Simulation summary

AgSnGaF6 (space group P312), under biaxial strain of -1% in the (11-20) plane
functional: HSE06 hybrid DFT
calculated smallest valence-to-conduction band gap at the same k-point: 4.570 eV

B3NP2 (space group Imm2), +3.6% uniaxial strain parallel to [001]
functional: r2SCAN meta-GGA
calculated smallest valence-to-conduction band gap at the same k-point: 1.424 eV

InBiO4 (space group Cmmm)
functional: HSE06 hybrid DFT
calculated smallest valence-to-conduction band gap at the same k-point: 0.669 eV

HgGeF6 (space group R-3)
functional: HSE06 hybrid DFT
calculated smallest valence-to-conduction band gap at the same k-point: 4.896 eV

InAl3P3As (space group Pmm2)
functional: DFT (PBEsol)
calculated smallest valence-to-conduction band gap at the same k-point: 1.433 eV

Sr2HgI4 (space group R-3m), with the lattice vectors of Ca2HgI4
functional: DD-r²SCANH
calculated smallest valence-to-conduction band gap at the same k-point: 4.596 eV

HgCd6SeTe6 (space group R3m)
functional: HSE06 hybrid DFT
calculated smallest valence-to-conduction band gap at the same k-point: 0.701 eV
hole effective mass (harmonic mean over directions): 0.213 m0

ordered Si0.5Ge0.5 (space group P4322), -1.2% uniaxial strain parallel to [001]
functional: GLLB-SC
calculated smallest valence-to-conduction band gap at the same k-point: 0.554 eV

CsRbCa2Sb2 (space group P4mm), with the lattice vectors of CsRbCa2Bi2
functional: HISS+SOC
calculated smallest valence-to-conduction band gap at the same k-point: 2.151 eV

CaZrO3 (calcium zirconate) (space group Pm-3m), with the lattice vectors of CaGeO3
functional: MVS
calculated smallest valence-to-conduction band gap at the same k-point: 3.738 eV

InAlPSb (space group Pmm2), at 2 GPa
functional: HSE06 hybrid DFT
calculated smallest valence-to-conduction band gap at the same k-point: 0.954 eV

Cu2InGaS4 (space group I-4), with the lattice vectors of Cu2InGaSe4
functional: HSE06 hybrid DFT
calculated smallest valence-to-conduction band gap at the same k-point: 1.194 eV

Na2BiSbSe4 (space group P2/m)
functional: GW (G0W0 from HSE06)
calculated smallest valence-to-conduction band gap at the same k-point: 1.882 eV

Ca6ZrSe2S6 (space group Fm-3m)
functional: HISS+SOC
calculated smallest valence-to-conduction band gap at the same k-point: 3.478 eV
hole effective mass (harmonic mean over directions): 0.621 m0
VRH shear modulus G: 35.61 GPa
Young's modulus (Voigt–Reuss–Hill average): 87.08 GPa
elastic tensor component C11: 112.4 GPa
elastic tensor component C12: 22.37 GPa

AgBiSTe (space group R3m), with the lattice vectors of NaBiSTe
functional: DFT-LDA
calculated smallest valence-to-conduction band gap at the same k-point: 0.647 eV

Ga3AlPAs3 (space group Pmm2), +1.5% [010] uniaxial strain, lateral dimensions fixed
functional: r²SCAN+D3(BJ)
calculated smallest valence-to-conduction band gap at the same k-point: 1.299 eV

LiNaAg2Se2 (space group P-3m1)
functional: SCAN
calculated smallest valence-to-conduction band gap at the same k-point: 0.399 eV

Al2CS (space group P-4m2), under 3 GPa
functional: r2SCAN meta-GGA
calculated smallest valence-to-conduction band gap at the same k-point: 1.776 eV

La6Cu2SiGeSe14 (space group P3)
functional: HSE06 hybrid DFT
calculated smallest valence-to-conduction band gap at the same k-point: 2.504 eV

CdHg2SnTe4 (space group I-4), on the lattice of CdHg2ZnTe4
functional: CAM-B3LYP
calculated smallest valence-to-conduction band gap at the same k-point: 3.796 eV

WMnFeAl (space group F-43m), under biaxial strain of +2% in the (001) plane
functional: HSE06 hybrid DFT
remark: doubtful
calculated smallest valence-to-conduction band gap at the same k-point: 0.446 eV

MgGa2S4 (magnesium thiogallate) (space group Cmcm)
functional: HSE06 hybrid DFT
calculated smallest valence-to-conduction band gap at the same k-point: 1.278 eV
hole effective mass (harmonic mean over directions): 0.567 m0

NaSrInF6 (space group P312)
functional: r2SCAN meta-GGA
remark: doubtful: two programs disagree under PBEsol
calculated smallest valence-to-conduction band gap at the same k-point: 6.489 eV

AlGaSe5 (space group I-4)
functional: DFT (PBEsol)
calculated smallest valence-to-conduction band gap at the same k-point: 1.742 eV